r²SCAN gives Bi<sub>3</sub>Al<sub>5</sub>O<sub>12</sub> (Ia-3d) a formation energy of -2.52 eV/atom.
r2SCAN+rVV10 gives Li<sub>2</sub>Ba<sub>2</sub>ThSe<sub>5</sub> (C2/m) a formation energy of -2.03 eV/atom.